Calculated properties

Compound & Case & Method & Remark & Average magnitude of the ⁷¹Ga quadrupole coupling constant C_Q over all Ga atoms [MHz] & Mean absolute value of C_Q (eQV_zz/h) for ⁷¹Ga in the 18 GaO4 units [MHz] & Mean absolute value of C_Q (eQV_zz/h) for ⁷¹Ga in the 6 GaO5 units [MHz] \\
\hline
amorphous InGaZnO4 (cooled at 270 K/ps) & 24 Ga atoms, defect-free, quenched sample 7 & HSE06 on r2SCAN geometries & such values missed their lab check; a learned potential made the glass & 17.9 & 18.9 & 14.9 \\